Computed values

Formula	System	Theory	Remark	Isotropic hyperfine constant a$_{iso}$ of ¹³⁹La [MHz]	Anisotropic ¹³⁹La hyperfine coupling constant b (A∥ = a + 2b) [MHz]
A-La$_{2}$O$_{3}$	N-H pair (N$_\text{O}$–H$_\text{i}$), charge -1, spin 1/2, on the O site with 6 La at a mean 2.73 Å, about C3v symmetry, nucleus: La with 7 O at 2.33 to 2.75 Å, 5.87 Å from the atom with the most spin, mean of 3 alike	r2SCAN on HSE06 geometries	hardly checked against measurements for such a metal; this charge is never the stable one; the orbital term is left out, and may be large; the isotropic part lacks core polarization	11.0	-0.27